Calculated properties

According to ωB97M-V//ωB97X-D3(BJ), gaseous MoOCl(OH)⁻ (anion of: chloro(hydroxo)oxomolybdenum) has a ground-state multiplicity of 2.

At the ωB97M-V//ωB97X-D3(BJ) level, gaseous MoEtCl4⁺ (rearranged, cation of: tetrachloro(ethyl)molybdenum) shows a ground-state multiplicity of 3.

According to ωB97M-V//ωB97X-D3(BJ), gaseous NbOBr2⁻ (anion of: dibromooxoniobium) has a ground-state multiplicity of 3.

According to ωB97M-V//ωB97X-D3(BJ), gaseous ZrH⁺ (cation of: zirconium monohydride) has a ground-state multiplicity of 3.